At the DFT (r2SCAN) level, a (001)-oriented monoclinic FeCoSi2 surface (P2_1) shows a surface formation energy of 2.18 J m⁻².

At the DFT (r2SCAN) level, the (021) surface of LaThGe2MoN7 (Cmm2) shows a surface formation energy of 1.32 J m⁻².

According to r2SCAN+rVV10, a (116)-oriented tetragonal Ti2GeO6 surface (I4_1/amd) has a surface formation energy of 1.18 J m⁻².

At the DFT (r2SCAN) level, the (111) surface of Pt5Ga3 (Cmmm) shows a surface formation energy of 1.39 J m⁻².

At the DFT (r2SCAN) level, the (201) surface of Ta6InSb (Pm-3) shows a surface formation energy of 2.16 J m⁻².

At the DFT (r2SCAN) level, a (210)-oriented cubic Laves phase LuCo2 surface (Fd-3m) shows a surface formation energy of 1.89 J m⁻².

According to DFT (r2SCAN), a (010)-oriented orthorhombic ScTi2N3 surface (Immm) has a surface formation energy of 1.44 J m⁻².

According to r2SCAN+rVV10, a (10-11)-oriented rhombohedral NbTeI surface (R3m) (remark: may be polar) has a surface formation energy of 0.44 J m⁻².

According to DFT (r2SCAN), a (20-1)-oriented monoclinic NaCuSiS3 surface (Cc) has a surface formation energy of 0.38 J m⁻².

According to DFT (r2SCAN), a (100)-oriented orthorhombic CdZnAsP surface (P2_12_12_1) has a surface formation energy of 0.56 J m⁻².

At the r2SCAN+rVV10 level, a (331)-oriented cubic Rb2GeCl6 surface (Fm-3m) shows a surface formation energy of 0.22 J m⁻².

According to DFT (r2SCAN), the (0001) surface of Li3Pd2Be13 (P-6m2) has a surface formation energy of 1.92 J m⁻².